First-principles data

cubic Ba2InAsO6 (Fm-3m, No. 225) | LDA (remark: without LO-TO splitting) | highest zone-center phonon: 730 cm⁻¹
rhombohedral MgLa2ZrO6 (R-3, No. 148), on the lattice of MgLa2TiO6 | HSE06 (remark: without LO-TO splitting) | highest zone-center phonon: 794 cm⁻¹
orthorhombic Ca4OS3 (Pmn21, No. 31) | PBEsol (remark: without LO-TO splitting) | highest zone-center phonon: 374 cm⁻¹
tetragonal YIn2Al (P4/mmm, No. 123) | r2SCAN (remark: without LO-TO splitting) | highest zone-center phonon: 226 cm⁻¹
ZrPt2Ni (P4/mmm) | HSE06 (remark: without LO-TO splitting) | highest zone-center phonon: 197 cm⁻¹
CsRbHOCl (P1), +0.75% biaxial strain in the (001) plane | PBEsol (remark: without LO-TO splitting) | highest zone-center phonon: 3648 cm⁻¹
VO (P4/nmm) | HSE06 (remark: without LO-TO splitting) | highest zone-center phonon: 522 cm⁻¹
trigonal CsKNaP (P-3m1, No. 164) | LDA (remark: doubtful: it relaxed to a cell whose proportions differ from the given one's by over 8%; without LO-TO splitting) | highest zone-center phonon: 190 cm⁻¹
In4HgSeTe2 (P2/m), at 4 GPa | PBEsol (remark: without LO-TO splitting) | highest zone-center phonon: 148 cm⁻¹
tetragonal FeIn (P4/mmm, No. 123) | MACE-MPA-0 (machine-learned potential) (remark: without LO-TO splitting) | highest zone-center phonon: 181 cm⁻¹
tetragonal ordered Hf0.5Zr0.5Au4 (P4/m, No. 83) | PBEsol (remark: without LO-TO splitting) | highest zone-center phonon: 182 cm⁻¹
monoclinic ordered Sr0.5Ca0.5Ag2S2 (C2/m, No. 12), on the lattice of BaCaAg4S4 | r2SCAN (remark: without LO-TO splitting) | highest zone-center phonon: 255 cm⁻¹